Calculated properties

We ran Meep, on r2SCAN+rVV10 with the gap of HSE06 on InSb3O6 in No. 5 and found that its extinction ratio of the wire-grid polariser at a wavelength of 193 nm is 48.6 dB and its WGP transmittance at 193 nm is 27 %. When Na2BaS2 in No. 164 is calculated with Meep, on r2SCAN with the gap of HSE06, the extinction ratio of the wire-grid polariser at a wavelength of 193 nm is 37.8 dB and the WGP transmittance at 193 nm is 29 %. We ran Meep, on r2SCAN with the gap of HSE06 on KPt2O3 in No. 166 and found that its extinction ratio of the wire-grid polariser at a wavelength of 193 nm is 21.9 dB and its WGP transmittance at 193 nm is 29 %. We ran Meep, on r2SCAN with the gap of HSE06 on PbV2O6 in No. 12 (gap: HSE06, wavelength: 193, period: 100, width: 30, height: 150) and found that its extinction ratio of the wire-grid polariser at a wavelength of 193 nm is 38.2 dB and its WGP transmittance at 193 nm is 25 %. When PbHfO3 in No. 161 (gap: HSE06, wavelength: 193, period: 100, width: 30, height: 150) is calculated with an index that was given by hand (remark: with an index that was given by hand), the extinction ratio of the wire-grid polariser at a wavelength of 193 nm is 45.3 dB, the WGP transmittance at 193 nm is 27 %, the n (film, λ = 193 nm) is 2.24 and the film k at 193 nm is 1.23. When Ag3TaS4 in No. 215 (gap: HSE06, wavelength: 193, period: 100, width: 30, height: 150) is calculated with Meep, on r2SCAN with the gap of HSE06, the extinction ratio of the wire-grid polariser at a wavelength of 193 nm is 26.7 dB and the WGP transmittance at 193 nm is 31 %. We ran Meep, on r2SCAN with the gap of HSE06 on NaPt2S3 in No. 164 and found that its extinction ratio of the wire-grid polariser at a wavelength of 193 nm is 45.3 dB and its WGP transmittance at 193 nm is 27 %. When Mg6Cu2Zn in Immm is calculated with Meep, on r2SCAN, the extinction ratio of the wire-grid polariser at a wavelength of 193 nm is -1.5 dB and the WGP transmittance at 193 nm is 21 %. We ran Meep, on r2SCAN with the gap of HSE06 on ordered PtSe0.25S0.75 in No. 111 and found that its extinction ratio of the wire-grid polariser at a wavelength of 193 nm is 36.4 dB and its WGP transmittance at 193 nm is 27 %. We ran Meep, on r2SCAN+rVV10 with the gap of HSE06 on Sb2O2ClF in No. 2 and found that its extinction ratio of the wire-grid polariser at a wavelength of 193 nm is 45.5 dB and its WGP transmittance at 193 nm is 27 %. When AuS in No. 12 is calculated with Meep, on r2SCAN with the gap of HSE06, the extinction ratio of the wire-grid polariser at a wavelength of 193 nm is 30.1 dB and the WGP transmittance at 193 nm is 27 %. We ran Meep, on r2SCAN with the gap of HSE06 on SrZn2Ga2N4 in P4/m and found that its extinction ratio of the wire-grid polariser at a wavelength of 193 nm is 37.0 dB and its WGP transmittance at 193 nm is 22 %. When Sr2GaNbO6 in I4/m is calculated with Meep, on r2SCAN with the gap of HSE06, the extinction ratio of the wire-grid polariser at a wavelength of 193 nm is 42.8 dB and the WGP transmittance at 193 nm is 28 %. When ordered Ga0.6Al1.4Se3 in No. 9 is calculated with Meep, on r2SCAN with the gap of HSE06, the extinction ratio of the wire-grid polariser at a wavelength of 193 nm is 31.1 dB and the WGP transmittance at 193 nm is 25 %. When Cu2ZrO4 in No. 88 is calculated with Meep, on r2SCAN+U with the gap of HSE06, the extinction ratio of the wire-grid polariser at a wavelength of 193 nm is 17.7 dB and the WGP transmittance at 193 nm is 40 %. When Hf3CN in No. 12 is calculated with Meep, on r2SCAN, the extinction ratio of the wire-grid polariser at a wavelength of 193 nm is 33.4 dB and the WGP transmittance at 193 nm is 27 %.